Simulation summary

## Mo segregated at the Σ5 (210)[001] symmetric tilt grain boundary in bcc W, A = 0.90 nm² per solute
r2SCAN results
remark: this method missed its lab check
segregation energy at the most stable site, relative to a substitutional site in bulk W (negative = favorable segregation): -0.23 eV